With mTASK, we obtain for a neutral Na vacancy in RbNaMg2P2 in P4mm (24-atom cell) a highest spin moment of any atom of 0.083 Bohr magnetons. Calculations on škáchaite (CoCaC$_{2}$O$_{6}$) with MVS yield a highest spin moment of any atom of 2.751 Bohr magnetons. Calculations on a Rh-on-Zn substitution (RhZn) in ZnAg$_{2}$SiO$_{4}$ in Pc (1 out of 4) with DFT-PBEsol (remark: doubtful: two programs disagree under PBEsol) yield a highest spin moment of any atom of 1.464 Bohr magnetons. Calculations on the manganese zinc fluoride MnZnF$_{4}$ in Pnc2 with DFT (LDA) (remark: not the ground state) yield a highest spin moment of any atom of 4.864 Bohr magnetons. With DFT-HSE06, we obtain for the sodium lithium nickel oxide NaLiNiO$_{2}$ in P3m1 a highest spin moment of any atom of 1.699 Bohr magnetons. With DFT-r2SCAN, we obtain for the (10-10) surface of CsVMo2O8 in P-3m1 (9.8 Å film) a highest spin moment of any atom of 0.714 Bohr magnetons. Calculations on the yttrium iron iodide Y$_{7}$FeI$_{12}$ in R-3 with r2SCAN+rVV10 yield a highest spin moment of any atom of 0.796 Bohr magnetons. With DD-RSH-CAM, we obtain for a neutral As vacancy (site 3 of 3) in GaAl4P2As3 in R3m (70-atom cell) a highest spin moment of any atom of 0.086 Bohr magnetons.